Simulation summary

formula & symmetry & system & theory & result \\
\hline
Ti$_4$MoTe$_4$ (titanium molybdenum telluride) & I4/m, no. 87 & wavelength: 633, thickness: 10 & DFT-PBEsol & b* value 3; chroma 5; α$_{sol}$ (flat surface) 48 %; light transmittance τ$_v$ of a layer of thickness 10 nm under daylight illumination 30 %; spectral bandwidth of optical hyperbolicity 0.00 eV; difference in reflectivity between polarization directions at a wavelength of 633 nm 6 points \\
PuRuB$_4$ (plutonium ruthenium boride) & Cmmm, no. 65 & wavelength: 633, thickness: 10 & DFT-r2SCAN & b* value 1; chroma 2; α$_{sol}$ (flat surface) 49 %; light transmittance τ$_v$ of a layer of thickness 10 nm under daylight illumination 26 %; spectral bandwidth of optical hyperbolicity 0.00 eV; difference in reflectivity between polarization directions at a wavelength of 633 nm 2 points \\
Zr$_4$TaC$_4$ (zirconium tantalum carbide) & I4/m, no. 87 & wavelength: 633, thickness: 10 & DFT-PBEsol & b* value 3; chroma 4; α$_{sol}$ (flat surface) 49 %; light transmittance τ$_v$ of a layer of thickness 10 nm under daylight illumination 31 %; spectral bandwidth of optical hyperbolicity 0.00 eV; difference in reflectivity between polarization directions at a wavelength of 633 nm 2 points \\
Sc-In compound Sc$_7$In$_3$ & Immm, no. 71 & wavelength: 633, thickness: 10 & DFT-PBEsol & b* value 3; chroma 5; α$_{sol}$ (flat surface) 46 %; light transmittance τ$_v$ of a layer of thickness 10 nm under daylight illumination 36 %; spectral bandwidth of optical hyperbolicity 0.00 eV; difference in reflectivity between polarization directions at a wavelength of 633 nm 9 points \\
Sc7Ga2Te2 & C2/m & wavelength: 633, thickness: 10 & r2SCAN+rVV10 & b* value 6; chroma 6; α$_{sol}$ (flat surface) 53 %; light transmittance τ$_v$ of a layer of thickness 10 nm under daylight illumination 35 %; spectral bandwidth of optical hyperbolicity 0.00 eV; difference in reflectivity between polarization directions at a wavelength of 633 nm 9 points \\
Zr-Ga compound Zr$_5$Ga$_4$ & P6$_3$/mcm, no. 193 & wavelength: 1550, thickness: 10 & DFT-PBEsol & b* value 4; chroma 5; α$_{sol}$ (flat surface) 44 %; light transmittance τ$_v$ of a layer of thickness 10 nm under daylight illumination 27 %; spectral bandwidth of optical hyperbolicity 0.00 eV; difference in reflectivity between polarization directions at a wavelength of 1550 nm 18 points \\
La$_5$GaTe$_4$ (lanthanum gallium telluride) & I4/m, no. 87 & wavelength: 633, thickness: 10 & DFT-PBEsol & b* value -1; chroma 13; α$_{sol}$ (flat surface) 59 %; light transmittance τ$_v$ of a layer of thickness 10 nm under daylight illumination 58 %; spectral bandwidth of optical hyperbolicity 0.00 eV; difference in reflectivity between polarization directions at a wavelength of 633 nm 3 points \\
PrSbTe & P4/nmm, no. 129 & wavelength: 633, thickness: 10 & DFT-r2SCAN & b* value -12; chroma 14; α$_{sol}$ (flat surface) 52 %; light transmittance τ$_v$ of a layer of thickness 10 nm under daylight illumination 54 %; spectral bandwidth of optical hyperbolicity 0.36 eV; difference in reflectivity between polarization directions at a wavelength of 633 nm 0 points \\
NbCo$_2$B (niobium cobalt boride) & P2$_1$/c, no. 14 & wavelength: 920, thickness: 10 & DFT-PBEsol & b* value -1; chroma 1; α$_{sol}$ (flat surface) 41 %; light transmittance τ$_v$ of a layer of thickness 10 nm under daylight illumination 15 %; spectral bandwidth of optical hyperbolicity 0.00 eV; difference in reflectivity between polarization directions at a wavelength of 920 nm 6 points \\
Zr$_5$Al$_3$N (zirconium aluminum nitride) & P6$_3$/mcm, no. 193 & wavelength: 920, thickness: 10 & DFT-r2SCAN & b* value 3; chroma 3; α$_{sol}$ (flat surface) 44 %; light transmittance τ$_v$ of a layer of thickness 10 nm under daylight illumination 26 %; spectral bandwidth of optical hyperbolicity 0.00 eV; difference in reflectivity between polarization directions at a wavelength of 920 nm 1 points \\
TiNb$_3$C$_4$ (titanium niobium carbide) & Cmmm, no. 65 & wavelength: 555, thickness: 200 & DFT-PBEsol & b* value -1; chroma 3; α$_{sol}$ (flat surface) 44 %; light transmittance τ$_v$ of a layer of thickness 200 nm under daylight illumination 0.00 %; spectral bandwidth of optical hyperbolicity 0.00 eV; difference in reflectivity between polarization directions at a wavelength of 555 nm 0 points \\
V-Sn compound V$_3$Sn & Cmcm, no. 63 & wavelength: 555, thickness: 200 & DFT-PBEsol & b* value 1; chroma 2; α$_{sol}$ (flat surface) 41 %; light transmittance τ$_v$ of a layer of thickness 200 nm under daylight illumination 0.00 %; spectral bandwidth of optical hyperbolicity 0.00 eV; difference in reflectivity between polarization directions at a wavelength of 555 nm 10 points \\
Mn3Al2B2 & P2/m & wavelength: 532, thickness: 10 & DFT-r2SCAN & b* value 5; chroma 5; α$_{sol}$ (flat surface) 46 %; light transmittance τ$_v$ of a layer of thickness 10 nm under daylight illumination 28 %; spectral bandwidth of optical hyperbolicity 0.00 eV; difference in reflectivity between polarization directions at a wavelength of 532 nm 4 points \\
Heusler AgAuZn$_2$ & - & wavelength: 633, thickness: 10 & DFT-r2SCAN & b* value 8; chroma 25; α$_{sol}$ (flat surface) 17 %; light transmittance τ$_v$ of a layer of thickness 10 nm under daylight illumination 52 %; spectral bandwidth of optical hyperbolicity 0.00 eV; difference in reflectivity between polarization directions at a wavelength of 633 nm 0 points \\
hexagonal palladium monotelluride & - & wavelength: 800, thickness: 10 & DFT-PBEsol & b* value 14; chroma 15; α$_{sol}$ (flat surface) 26 %; light transmittance τ$_v$ of a layer of thickness 10 nm under daylight illumination 35 %; spectral bandwidth of optical hyperbolicity 0.00 eV; difference in reflectivity between polarization directions at a wavelength of 800 nm 14 points \\
Sr-Cu-Zn compound SrCu$_9$Zn$_2$ & I4$_1$/amd, no. 141 & wavelength: 633, thickness: 10 & DFT-PBEsol & b* value 7; chroma 9; α$_{sol}$ (flat surface) 22 %; light transmittance τ$_v$ of a layer of thickness 10 nm under daylight illumination 39 %; spectral bandwidth of optical hyperbolicity 0.00 eV; difference in reflectivity between polarization directions at a wavelength of 633 nm 2 points \\
Hf-Pd-Cu-In compound HfPdCuIn & F-43m, no. 216 & wavelength: 555, thickness: 200 & DFT-PBEsol & b* value 5; chroma 8; α$_{sol}$ (flat surface) 48 %; light transmittance τ$_v$ of a layer of thickness 200 nm under daylight illumination 0.00 %; spectral bandwidth of optical hyperbolicity 0.00 eV; difference in reflectivity between polarization directions at a wavelength of 555 nm 0 points \\
Sr-Pt-Sn compound SrPtSn & Pnma, no. 62 & wavelength: 827, thickness: 10 & DFT-r2SCAN & b* value 1; chroma 9; α$_{sol}$ (flat surface) 45 %; light transmittance τ$_v$ of a layer of thickness 10 nm under daylight illumination 42 %; spectral bandwidth of optical hyperbolicity 0.00 eV; difference in reflectivity between polarization directions at a wavelength of 827 nm 15 points \\
Pt-In compound Pt$_2$In$_3$ & P-3m1, no. 164 & wavelength: 633, thickness: 10 & r2SCAN+rVV10 & b* value 3; chroma 4; α$_{sol}$ (flat surface) 43 %; light transmittance τ$_v$ of a layer of thickness 10 nm under daylight illumination 21 %; spectral bandwidth of optical hyperbolicity 0.00 eV; difference in reflectivity between polarization directions at a wavelength of 633 nm 5 points \\
Pd-Pt compound Pd$_3$Pt$_2$ & I4/mmm, no. 139 & wavelength: 633, thickness: 10 & DFT-PBEsol & b* value 4; chroma 4; α$_{sol}$ (flat surface) 20 %; light transmittance τ$_v$ of a layer of thickness 10 nm under daylight illumination 20 %; spectral bandwidth of optical hyperbolicity 0.00 eV; difference in reflectivity between polarization directions at a wavelength of 633 nm 0 points \\
Hf$_3$O (hafnium oxide) & R-3c, no. 167 & wavelength: 555, thickness: 200 & DFT-PBEsol & b* value -1; chroma 2; α$_{sol}$ (flat surface) 45 %; light transmittance τ$_v$ of a layer of thickness 200 nm under daylight illumination 0.00 %; spectral bandwidth of optical hyperbolicity 0.00 eV; difference in reflectivity between polarization directions at a wavelength of 555 nm 4 points \\
Ca-Mg-Zn compound CaMg$_4$Zn & Pmma, no. 51 & wavelength: 300, thickness: 10 & DFT-PBEsol & b* value 1; chroma 2; α$_{sol}$ (flat surface) 20 %; light transmittance τ$_v$ of a layer of thickness 10 nm under daylight illumination 27 %; spectral bandwidth of optical hyperbolicity 0.00 eV; difference in reflectivity between polarization directions at a wavelength of 300 nm 7 points \\
PbGe3 & P-4m2 & wavelength: 1000, thickness: 10 & r2SCAN+rVV10 & b* value -2; chroma 2; α$_{sol}$ (flat surface) 54 %; light transmittance τ$_v$ of a layer of thickness 10 nm under daylight illumination 29 %; spectral bandwidth of optical hyperbolicity 0.00 eV; difference in reflectivity between polarization directions at a wavelength of 1000 nm 5 points \\
Cr$_5$Se$_6$S$_2$ & C2/m, no. 12 & wavelength: 633, thickness: 10 & DFT-r2SCAN & b* value -3; chroma 4; α$_{sol}$ (flat surface) 65 %; light transmittance τ$_v$ of a layer of thickness 10 nm under daylight illumination 43 %; spectral bandwidth of optical hyperbolicity 0.00 eV; difference in reflectivity between polarization directions at a wavelength of 633 nm 5 points \\